Simulation summary

formula & case & method & remark & result \\
\hline
non-crystalline hafnium-silicon-oxygen (16.7 at.% Hf, 16.7 at.% Si and 66.7 at.% O) & point defect Ce$_\text{Hf}$, arithmetic mean over sites & r²SCAN & the same calculation in HSE06 failed its lab check; a learned potential made the glass & donor level (+1/0) above E$_v$ 0.00 eV; acceptor level (0/-1) above E$_v$ 2.65 eV \\
non-crystalline gallium-oxygen (40 at.% Ga and 60 at.% O) & point defect Ag$_\text{i}$, arithmetic mean over sites & HSE & this method failed its lab check; a learned potential made the glass; only 1 of 6 sites gave a value & donor level (+1/0) above E$_v$ 3.95 eV; donor level (+1/0) below E$_c$ -0.16 eV; acceptor level (0/-1) above E$_v$ 2.74 eV; acceptor level (0/-1) below E$_c$ 1.05 eV \\
non-crystalline zirconium-aluminum-oxygen (18.2 at.% Zr, 18.2 at.% Al and 63.6 at.% O) & point defect Hf$_\text{Zr}$, arithmetic mean over sites & HSE & this method failed its lab check; a learned potential made the glass; the carrier often lies away from the defect & donor level (+1/0) above E$_v$ 0.79 eV; donor level (+1/0) below E$_c$ 4.48 eV; acceptor level (0/-1) above E$_v$ 4.81 eV; acceptor level (0/-1) below E$_c$ 0.46 eV \\
non-crystalline indium-gallium-zinc-oxygen (14.3 at.% In, 14.3 at.% Ga, 14.3 at.% Zn and 57.1 at.% O) & point defect Pt$_\text{In}$, arithmetic mean over sites & r²SCAN & the same calculation in HSE06 failed its lab check; a learned potential made the glass & donor level (+1/0) above E$_v$ 1.11 eV; acceptor level (0/-1) above E$_v$ 1.61 eV; double acceptor level (-1/-2) above E$_v$ 2.51 eV; triple acceptor level (-2/-3) above E$_v$ 1.97 eV; transition level (-1/-3) above E$_v$ 2.24 eV \\